| Formula | Space group | System | Method | Remark | Distance between Ta and its 4 nearest As neighbours [Å] | Radial force constant kr between Ta and each of its 4 nearest As neighbours [eV/Å²] |
|---|---|---|---|---|---|---|
| zinc-blende GaAs | F-43m | Ta on Ga's site, neutral, 2 unpaired electrons | GGA-PBEsol | from a small supercell, whose images affect the defect strongly | 2.50 | 9.5 |